r2SCAN-D4//ωB97X-D3(BJ) predicts that the gas-phase dissociative electron attachment e⁻ + GeH3(SMe) → GeH2(SMe)⁻ + H (remark: not checked against measurements) has a thermochemical threshold energy at 0 K of 1.38 eV. PBE0-D3(BJ)//ωB97X-D3(BJ) gives the gas-phase dissociative electron attachment e⁻ + SiH2(OSiH3) → SiH(OSiH3)⁻ + H (remark: not checked against measurements) a thermochemical threshold energy at 0 K of 1.67 eV. r2SCAN-D4//ωB97X-D3(BJ) gives the gas-phase dissociative ionization e⁻ + i-C3F7 → C3F6 + F⁺ + 2 e⁻ (parent molecule: heptafluoroisopropyl radical) (remark: not checked against measurements) a thermochemical threshold energy at 0 K of 20.56 eV. ωB97M-V//ωB97X-D3(BJ) gives the gas-phase dissociative ionization e⁻ + TiCpH3 → TiCpH2⁺ (rearranged) + H + 2 e⁻ (remark: not checked against measurements; unsure, as CCSD(T) disagrees) a thermochemical threshold energy at 0 K of 8.64 eV. ωB97M-V//ωB97X-D3(BJ) predicts that electron-impact dissociative attachment of SiF2(NCO) gas forming SiF(NCO) and F⁻ (remark: not checked against measurements) has a thermochemical threshold energy at 0 K of 1.12 eV. CCSD(T)//ωB97X-D3(BJ) predicts that dissociative ionization of gas-phase InOBr by electron impact to give InBr⁺ + O + 2e⁻ (remark: not checked against measurements) has a thermochemical threshold energy at 0 K of 11.55 eV. CCSD(T)//ωB97X-D3(BJ) gives dissociative ionization of gas-phase IrCl2Br2 by electron impact to give IrCl2Br⁺ + Br + 2e⁻ (remark: not checked against measurements; a ground state's spin is unsure) a thermochemical threshold energy at 0 K of 11.16 eV. ωB97M-V//ωB97X-D3(BJ) predicts that the gas-phase DEA channel TaCl5(PH3) + e⁻ → TaCl5⁻ + PH3 (remark: not checked against measurements; far from the other functionals) has a thermochemical threshold energy at 0 K of -2.13 eV. B2GP-PLYP-D3(BJ)//ωB97X-D3(BJ) predicts that the gas-phase dissociative ionization e⁻ + MeNO2 → CH2NO2⁺ (rearranged) + H + 2 e⁻ (parent molecule: nitromethane) (remark: this method's mean absolute error is over its lab check's limit) has a thermochemical threshold energy at 0 K of 13.51 eV. CCSD(T)//ωB97X-D3(BJ) gives the gas-phase dissociative electron attachment e⁻ + GeMe2 → GeMe⁻ + CH3 (remark: not checked against measurements; a structure keeps a stray imaginary mode) a thermochemical threshold energy at 0 K of 1.91 eV. r2SCAN-D4//ωB97X-D3(BJ) predicts that the gas-phase dissociative ionization e⁻ + MoCp(CO)(NO) → Mo(CO)(NO) + Cp⁺ + 2 e⁻ (remark: not checked against measurements; the double hybrid and the other functionals disagree; a ground state's spin is unsure) has a thermochemical threshold energy at 0 K of 12.51 eV. ωB97M-V//ωB97X-D3(BJ) predicts that the gas-phase DEA reaction e⁻ + N2H4 → NH2⁻ + NH2 (parent molecule: hydrazine) (remark: not checked against measurements) has a thermochemical threshold energy at 0 K of 2.11 eV. ωB97M-V//ωB97X-D3(BJ) gives the gas-phase ion-pair formation e⁻ + Ta(O)H(OiPr)2 → TaH(OiPr)2⁺ + O⁻ + e⁻ (remark: not checked against measurements) a thermochemical threshold energy at 0 K of 12.78 eV. r2SCAN-D4//ωB97X-D3(BJ) predicts that dissociative ionization of gas-phase SbFCl2 by electron impact to give SbFCl⁺ + Cl + 2e⁻ (remark: not checked against measurements) has a thermochemical threshold energy at 0 K of 12.01 eV. B2GP-PLYP-D3(BJ)//ωB97X-D3(BJ) predicts that the gas-phase dissociative ionization e⁻ + Ta(OEt) → Ta⁺ + OEt + 2 e⁻ (remark: not checked against measurements; spin-contaminated; an atom's spin-orbit lowering may be too small; a structure keeps a stray imaginary mode) has a thermochemical threshold energy at 0 K of 11.99 eV. ωB97M-V//ωB97X-D3(BJ) predicts that the gas-phase ion-pair formation e⁻ + IrMe3 → IrMe2⁺ + CH3⁻ + e⁻ (remark: not checked against measurements; includes a large, rough spin-orbit shift) has a thermochemical threshold energy at 0 K of 10.45 eV. B2GP-PLYP-D3(BJ)//ωB97X-D3(BJ) predicts that the gas-phase reaction e + WF(NH2) → NH2⁺ + WF + 2e (remark: not checked against measurements; a ground state's spin is unsure) has a thermochemical threshold energy at 0 K of 15.70 eV. r2SCAN-D4//ωB97X-D3(BJ) predicts that electron-impact ion-pair formation from gas-phase Ni(CO)3 producing Ni(CO)2⁻ and CO⁺ (remark: not checked against measurements; the double hybrid and the other functionals disagree) has a thermochemical threshold energy at 0 K of 14.76 eV. PBE0-D3(BJ)//ωB97X-D3(BJ) gives the gas-phase dissociative electron attachment e⁻ + Hf(vinyl)4 → Hf(vinyl)3⁻ + C2H3 (remark: not checked against measurements) a thermochemical threshold energy at 0 K of 3.26 eV. CCSD(T)//ωB97X-D3(BJ) gives electron-impact dissociative attachment of GeH2FCl gas forming GeH2Cl and F⁻ (remark: not checked against measurements) a thermochemical threshold energy at 0 K of 2.10 eV. B2GP-PLYP-D3(BJ)//ωB97X-D3(BJ) predicts that the reaction SiHFClBr(g) + e⁻ → SiHFBr⁻(g) + Cl(g) (remark: not checked against measurements) has a thermochemical threshold energy at 0 K of 2.63 eV. CCSD(T)//ωB97X-D3(BJ) gives the gas-phase dissociative electron attachment e⁻ + InCl2(OEt) → InCl(OEt)⁻ + Cl (remark: not checked against measurements) a thermochemical threshold energy at 0 K of 0.69 eV. B2GP-PLYP-D3(BJ)//ωB97X-D3(BJ) predicts that electron-impact ion-pair formation from gas-phase W(CO)2(N2) producing W(CO)2⁻ and N2⁺ (remark: not checked against measurements) has a thermochemical threshold energy at 0 K of 15.54 eV. CCSD(T)//ωB97X-D3(BJ) predicts that the gas-phase ion-pair formation e⁻ + SiFCl2Br → SiCl2Br⁺ + F⁻ + e⁻ (remark: not checked against measurements) has a thermochemical threshold energy at 0 K of 10.99 eV.